DFT results

RPBE ΔSCF on r2SCAN+rVV10 geometries predicts that a Ti atom (in C8H25N4Ti, which has no bond to the surface; bonded to 4 N) of reacted Ti(NMe2)4 (turned into C8H25N4Ti (with H from the slab, with no bond to the surface)) on Ru(0001), with a full layer of H in fcc hollows (coverage 0.99 per nm²) (remark: its lab check passed, but had no case like this; its calibration, in a metal, may not carry over; other products may be lower; a charge-transfer final state, so the main line may lie higher; less sure for a transition metal in a compound) has a Ti 2p3/2 core-level binding energy relative to E$_F$ (calibrated against one experimental peak) of 455.51 eV.
r2SCAN ΔSCF on r2SCAN+rVV10 geometries predicts that a surface Ti atom (bonded to 5 N, and to O of the adsorbate; 0.3 Å above the adsorbate-free surface's top heavy atom; one of 4 alike) beside intact adsorbed RuO4 on clean (100) surface of TiN (coverage 0.86 per nm²) (remark: its lab check passed, but had no case like this; partly dissociated, with a bond stretched by over 18%; its calibration, in a metal, may not carry over) has a Ti 2p3/2 core-level binding energy relative to E$_F$ (calibrated against one experimental peak) of 455.26 eV.